Computed values

At the LDA on r2SCAN+rVV10 geometries level, a free-standing (110) film of 6 cation layers cut from rutile (P42/mnm) TiO2 (2×1 cell, bare, doped with 1 Zr for Ti per 38 Å² cell, dopants in the middle layers) (remark: not checked against measurements) shows a solution energy (taking up monoclinic ZrO2 and giving off rutile TiO2) of 0.589 eV per Zr and a magnitude of the dopant-induced change in the vacuum potential step across the slab of 0.21 eV.